First-principles data

WC run on In2 La1 Rh1 (Cmcm) finished: theoretical band gap = 0.00 eV
PET-OMAD-S (machine-learned potential) run on Cd5 Hg1 Te8 Zn2 (P3m1) finished: lowest optical phonon at the zone centre (negative if imaginary) = 14.06 cm⁻¹, mean lattice thermal conductivity at 300 K = 1.591 W/(m K), lattice thermal conductivity across the c axis at 300 K = 1.813 W/(m K), lattice thermal conductivity along the c axis at 300 K = 1.148 W/(m K), mean lattice thermal conductivity at 300 K with a single isotope of each element = 1.608 W/(m K)
PET-OMat-S (machine-learned potential) run on S4 Sn1 Zn2 (I-42m) finished: elastic constant C44 = 31.26 GPa, highest zone-centre vibration of the computed cell = 333.7 cm⁻¹, Poisson's ratio (Hill average) = 0.242, longitudinal speed of sound in a polycrystal = 4.101 km/s, transverse speed of sound in a polycrystal = 2.394 km/s, elastic Debye temperature = 276.7 K
PBEsol run on As1 In4 P1 Sb2 (R3m) (remark: without LO-TO splitting) finished: top optical phonon = 293 cm-1
HSE06 run on Ag1 Ba2 (I4/mcm), with the lattice vectors of Ca₂Ag (remark: without LO-TO splitting) finished: top optical phonon = 132 cm-1
optB88-vdW run on AgCu2Al (Pmm2) finished: energy of formation = -0.06 eV/atom
PET-OMat-S+D3(BJ) (machine-learned potential) run on Ga1 In1 S2 (R3m), uniaxial [0001] strain of -0.5% finished: volume = 23.6 Å³/atom
HSE06 run on Ga4AlAs3N2 (C2) (remark: without LO-TO splitting) finished: top optical phonon = 590 cm-1